the reaction Mo(PF)F* → MoF* + PF* on Mo(110); harmonic transition-state theory on optB88-vdW//rev-vdW-DF2 (remark: the same calculation in rev-vdW-DF2 missed its lab check on barriers); log10(k_1/s⁻¹), forward step, T = 200 °C 3.9; log10(k_1/s⁻¹), forward step, T = 300 °C 5.5; log10(k_1/s⁻¹), forward step, T = 400 °C 6.6; log10 of the reverse reaction rate per site in s⁻¹ at unit coverages and 300 °C 6.2
CH3N(CH)CH3* dissociation to CH3N(C)CH3* + H* at the (0001) surface of ruthenium; harmonic transition-state theory on rev-vdW-DF2 (remark: this method missed its lab check on barriers); log10(k_1/s⁻¹), forward step, T = 200 °C 13.0; log10(k_1/s⁻¹), forward step, T = 300 °C 13.1; log10(k_1/s⁻¹), forward step, T = 400 °C 13.1; log10 of the reverse reaction rate per site in s⁻¹ at unit coverages and 300 °C 5.9
HCOO* dissociation to HCO* + O* at the (211) surface of iridium; harmonic transition-state theory on optB88-vdW//rev-vdW-DF2 (remark: the same calculation in rev-vdW-DF2 missed its lab check on barriers); log10(k_1/s⁻¹), forward step, T = 200 °C -1.8; log10(k_1/s⁻¹), forward step, T = 300 °C 0.7; log10(k_1/s⁻¹), forward step, T = 400 °C 2.4; log10 of the reverse reaction rate per site in s⁻¹ at unit coverages and 300 °C 0.4
BH3(ads) → BH2(ads) + H(ads) on Rh(111) at a B precoverage of 23.8 nm⁻², slab cell with a surface area of 1.01 nm²; harmonic transition-state theory on optB88-vdW//rev-vdW-DF2 (remark: the same calculation in rev-vdW-DF2 missed its lab check on clean surfaces' barriers; the surface itself rearranges; the layer rearranges into a lower form than its reference; an adsorbed state may be short-lived; the layer has a lower arrangement that the search missed; counts from the reactant's rearranged layer; the top may be too high, as its layer is in a higher form than the reactant's); log10(k_1/s⁻¹), forward step, T = 200 °C 8.8; log10(k_1/s⁻¹), forward step, T = 300 °C 9.5; log10(k_1/s⁻¹), forward step, T = 400 °C 10.0; log10 of the reverse reaction rate per site in s⁻¹ at unit coverages and 300 °C 10.5